Within TASK on r2SCAN geometries, R3m InGaZnO₄ with 11.1% of the Ga atoms replaced by Se (1.4×10²¹ cm⁻³) (non-SOC calculation, crystal with distinct Ga and Zn layers, ordered array of charge-neutral dopants, local symmetry Cs, undoped lattice constants from r2SCAN) (remark: not checked against measurements; another form is close in energy, and other methods may prefer it) is found to have a proportion of the CBM wavefunction residing on Se of 1.9 % and an energy of the minority-spin conduction band edge relative to the majority-spin edge of 0.020 eV.